Compound	Space group	Case	Theory	Remark	Result
(101)-oriented alpha-cristobalite SiO$_2$ with 4.9 Q3 Si-OH surface sites per nm²	-	band of the antisymmetric Hf-Cl stretch of Cl bonded to Hf (one mode per cell) at the reacting site before the step O-HfCl3* + MeOH → O-HfCl2(OMe)* + HCl (earlier: HfCl4 binds at O-H and loses Cl as HCl), cell area 1.6 nm²	r²SCAN+rVV10	such values missed their lab check in r2SCAN+rVV10; less sure, as it couples to atoms that were held	harmonic wavenumber 355 cm-1; harmonic frequency ω of the deuterated analog (D for H) 353 cm-1
gaseous RhCp(vtms)	-	name: (cyclopentadienyl)(vinyltrimethylsilane)rhodium	binary-encounter-Bethe (BEB) theory on Hartree-Fock orbitals with an ωB97M-V threshold	not checked against measurements	total electron impact ionisation cross-section at 8 eV 0.418 Å²; total electron impact ionisation cross-section at 10 eV 1.09 Å²; total electron impact ionisation cross-section at 12 eV 2.48 Å²; total electron impact ionisation cross-section at 15 eV 5.56 Å²; total electron impact ionisation cross-section at 20 eV 12.6 Å²; total electron impact ionisation cross-section at 30 eV 22.9 Å²
near-interface Ga vacancy in a pseudomorphic Al$_{0.5}$Ga$_{0.5}$N/GaN(0001) heterostructure	-	1.6 Å from interface 1 toward the Al$_{0.5}$Ga$_{0.5}$N interior, Ga-face ((0001)) GaN abutting Al$_{0.5}$Ga$_{0.5}$N, 4 N neighbour shell	HSE06 hybrid DFT	one site in one model; this method missed its lab check	vertical transition level relative to the valence band maximum of GaN, q = 0 → -1 1.99 eV; energy gained by relaxing the defect in charge state -1 from the geometry of charge state 0 0.63 eV; vertical transition level relative to the valence band maximum of GaN, q = -1 → 0 0.82 eV; energy gained by relaxing the defect in charge state 0 from the geometry of charge state -1 0.55 eV; ΔQ = (Σ m$_i$ ΔR_i²)^½ between charge states 0 and -1 1.9 amu^½ Å
gas-phase conversion of MoF$_6$ to Mo(CH$_3$CH$_2$O)F$_5$ via protonolysis by CH$_3$CH$_2$OH with release of HF	-	-	ωB97M-V//ωB97X-D3(BJ)	this method missed its lab check on activation energies	ΔH‡ (298 K, singlet path, vs. separated reactants) 37.1 kJ mol⁻¹
loss of one O atom from adsorbed MoOF$_4$ to the Mo(110) surface, leaving MoF$_4$* and O*, at a CH$_3$ precoverage of 7.1 per nm²	-	surface cell area 1.12 nm²	RPBE//rev-vdW-DF2	the layer rearranges into a higher form than its reference, and a lower one may exist; the reactant is unbound in this method, so this means little	energy barrier for the surface reaction from the adsorbed initial state 0.36 eV
monoclinic zirconium dioxide	-	Pt$_{Zr}$, overall spin moment 2 μB when the defect charge is +2, 1 μB when it is +1	HSE06 hybrid DFT	the same atoms are lower as another defect	ΔQ in the one-dimensional configuration coordinate diagram (+2/+1) 1.74 amu^½ Å; maximum atomic displacement between charge states +2 and +1 0.14 angstrom
an O vacancy near the interface of HfO2/SiO2 on Si0.75Ge0.25(001) strained to Si	-	2.6 Å into the amorphous SiO2 from interface 1, the upper (001) face of Si0.75Ge0.25 against SiO2, total charge 0, reaction: among the atoms of Si-Si + H2O, a step that breaks Si-H and O-H and forms Si-H and O-H	HISS + transition-state theory with a kT/h prefactor	one path at one site in one model; a more direct path may be much lower; not checked against measurements	log₁₀ of the forward reaction rate (s⁻¹) including zero-point energy at 125 °C -27.9; log₁₀ of the forward reaction rate (s⁻¹) including zero-point energy at 400 °C -11.0; log10(k$_{rev}$/s⁻¹) with zero-point energy correction at 125 °C -28.2; log10(k$_{rev}$/s⁻¹) with zero-point energy correction at 400 °C -11.2
magnesium and zirconium co-doped zinc blende Al$_{0.75}$Sc$_{0.25}$N, 8.33 at.% Mg and 8.33 at.% Zr on the cation sublattice	-	unstressed, disorder represented by a single Al$_{28}$Sc$_{12}$Zr$_4$Mg$_4$N$_{48}$ quasirandom cell	r²SCAN+rVV10	not checked against measurements	relative energy with respect to the wurtzite phase 120.8 meV per formula unit
non-crystalline Ga-Zn oxide of metal composition Ga:Zn = 2:1	-	O atom (bonded to 2 Ga and 1 Zn; 2.78 Å from the defect) at an O vacancy holding two H (charge 0; as two H on metals; the missing O was bonded to 2 Ga and 1 Zn; nearest metals Ga at 2.0 Å, Zn at 2.0 Å, Ga at 2.3 Å, Ga at 3.2 Å and Ga at 3.2 Å)	r2SCAN meta-GGA	such values missed their lab check; a learned potential made the glass	C_Q (e²qQ/h) of ¹⁷O 4.73 MHz; asymmetry parameter η of the electric field gradient tensor 0.13
amorphous InGaZnO_x (In/Ga/Zn molar ratio 10/1/1)	-	In atom (bonded to 5 O; to 6 O without the defect; 2.39 Å from the defect) at an O vacancy (charge +2; the missing O was bonded to 4 In; nearest metals In at 2.1 Å, In at 2.4 Å, In at 2.4 Å, In at 2.7 Å and In at 3.6 Å)	r2SCAN meta-GGA	not checked against measurements; a learned potential made the glass; without the cell's charged background, about 0.2 eV higher per unit of positive charge; with the core hole its sign may differ	initial-state In 1s core-level binding energy shift relative to the In average in the defect-free film 0.17 eV; initial-state chemical shift of the In 1s XPS binding energy from the same atom's defect-free value 0.32 eV
an O vacancy near the interface of SiO2 on the polar faces of 4H-SiC (model 3)	-	3.8 Å into the amorphous SiO2 from interface 1, the Si face, (0001), of 4H-SiC against SiO2, at a site bonded to 2 Si	HSE06 hybrid DFT	one site in one model; shallow levels aren't counted; includes a wider rearrangement of the stack; its rebonding leaves an atom further out short of a bond	favoured charge state with the Fermi energy at the 4H-SiC VBM 2 e; stable charge state for E$_F$ at the 4H-SiC conduction band minimum 0.00 e
m-hafnia	-	Ti$_{Hf}$–V$_{O}$ center, lowest formation energy configuration for each q	HSE06 hybrid DFT	the supercell may bias an open shell's anisotropy; not checked against measurements	P$_{min}$ (q = 0), lowest principal value of the elastic dipole tensor P$_{ij}$ (P > 0 for expansion) -7.7 eV; intermediate eigenvalue of the elastic dipole tensor in charge state 0 (positive for lattice expansion) -4.5 eV; P$_1$ in the 0 charge state (elastic dipole principal values ordered P$_1$ ≥ P$_2$ ≥ P$_3$, positive for dilatation of the crystal) -2.8 eV
ruthenium (Ru)	P6$_3$/mmc, No. 194	cleavage fracture on a (0001) plane decorated with Au_Ru substitutional defects, Au coverage 3.95 atoms nm⁻² or 1 per 4 primitive 1×1 cells, no net cell charge, cleavage through a 2.13 Å interlayer gap	PBEsol on rescaled r²SCAN geometries	not checked against measurements	change in work of separation per Au solute atom vs. the undoped crystal, without surface relaxation -1.58 eV; maximum traction under rigid separation (estimated at the r2SCAN peak-traction opening) 36.8 GPa; relative change in peak traction compared with the pure crystal, estimated at the r2SCAN peak opening -12.6 %
sublimation 1/2 Zn2(C17H32N3)2(Et)2(s) → ZnC19H37N3(g) (C17H32N3 has SMILES CCN(CC)C(=NC1CCCCC1)[N-]C1CCCCC1)	-	molecular crystal, space group P-1	rev-vdW-DF2	this method missed its lab check on differences between like compounds; probably too high, as the crystal has no thermal expansion or disorder; a very soft mode may overstate the entropy and pressure	molar entropy of sublimation at T = 298 K and p = 1 bar 308 J/(mol K)
zinc-blende gallium phosphide	-	Ir$_{Ga}$, charge state +2	r2SCAN meta-GGA	such values missed their lab check, which had only other elements; one k-point can split like atoms by about 0.3 eV	P 2p core-electron binding energy shift ΔCEBE referenced to defect-free bulk (initial-state model, mean of 4 atoms at a distance of 2.3 Å from the defect centre) 1.27 eV; Ga 2p core-electron binding energy shift ΔCEBE referenced to defect-free bulk (initial-state model, mean of 11 atoms at a distance of 3.9 Å from the defect centre) 0.57 eV
α-aluminum oxide	R$\bar{3}$c, No. 167	N$_{O}$–Cu$_{i}$ center, charge +3, spin 3/2, about C1 symmetry, nucleus: O with 4 Al at 1.90 to 2.09 Å and 1 Cu at 1.98 Å, 3.9 Å from the atom with the most spin	HSE06 hybrid DFT	-	¹⁷O HFC principal value A$_{ii}$ (lowest in magnitude) -2.53 MHz; ¹⁷O HFC principal value A$_{ii}$ (second largest in magnitude) -2.62 MHz; ¹⁷O principal hyperfine coupling constant (largest in magnitude) -18.6 MHz; core spin-polarisation contribution to A$_{iso}$(¹⁷O) 3.98 MHz
InAl$_3$As$_4$	P$\bar{4}$3m, No. 215	K$_{i}$, chemically ordered alloy	r2SCAN meta-GGA	this charge state isn't settled	nearest-neighbor K-As distance (charge state -1) 2.83 angstrom
the gas-phase insertion CoCl2 + SiF2 → Co(SiClF2)Cl	-	-	ωB97X-D3(BJ)	a ground state's spin is unsure	interatomic distance of the former Co–Cl bond in the product 3.67 angstrom; product Mayer bond order for the broken cobalt–chlorine bond 0.04; r(Co–Si) for the bond formed in the product 2.40 angstrom; MBO(Co–Si) for the new bond in the product 0.94; r(Si–Cl) for the bond formed in the product 2.05 angstrom; MBO(Si–Cl) for the new bond in the product 1.17
β-Si3N4(0001) with 6.0 NH2 and 6.0 NH per nm²	-	etch step (*N)2TiF2 + HCl(g) → (*N)TiClF2 + *NH (HCl breaking the Ti-N back bond; once the site has reacted with 1 HF; Ti in place of the reacting Si atom; the site also has a dative bond to *NH2), 1.50 nm² cell	RPBE//r²SCAN+rVV10	not checked against measurements	energy of reaction (infinitely separated reactants to product) -0.98 eV
gas-phase dissociative electron attachment e⁻ + SiMe3(NEtMe) → SiMe3⁻ + NEtMe	-	-	CCSD(T)//ωB97X-D3(BJ)	not checked against measurements	thermodynamic threshold energy at 0 K 3.18 eV
subsurface interstitial F under the Si-terminated C49-TiSi2(021) surface	-	axes a < c < b, the most weakly bound atom of an adsorbed layer of 4.9 F atoms/nm² (4 per cell), with the others left on the surface, most stable site 2.37 to 4.73 Å deep	BEEF-vdW on rescaled rev-vdW-DF2 geometries	the same calculation in rev-vdW-DF2 missed its lab check on pure metals; the real surface would probably be partly covered by its own adatoms	energy referenced to fluorine adsorbed on the surface 4.27 eV
Zn$_{0.67}$Mg$_{0.33}$O (wurtzite), Sn content 4.17% of cation sites, compensating cation vacancies 4.17% of cation sites	-	unstressed, disorder represented by a single Zn$_{28}$Mg$_{16}$Sn$_2$O$_{48}$ quasirandom cell	HSE06 on r²SCAN+rVV10 geometries	this method missed its lab check	calculated band gap (counting any defect levels) 3.00 eV
tantalum disilicide (TaSi$_2$)	P6$_2$22, No. 180	H bound to the Ta vacancy, hydrogen with 2 Si and 1 Ta in its coordination shell	r2SCAN meta-GGA	-	shortest hydrogen-silicon distance 1.77 angstrom; shortest hydrogen-tantalum distance 1.87 angstrom; distance from H to the nearest ideal Ta lattice site (vacant) 1.69 angstrom
Cd-doped GaP (F-43m, 7.7×10²⁰ cm⁻³, 3.12% of Ga sites substituted)	-	periodic dopants in the neutral charge state, lattice vectors of the r2SCAN-relaxed undoped host, spin-orbit effects omitted	HSE06 on r²SCAN geometries	this method missed its lab check	optical effective mass of the undoped host at the same hole concentration in the rigid-band approximation 0.451 m₀; unscreened plasma frequency ħω_p (rigid-band model of the undoped host, same hole density) 1.54 eV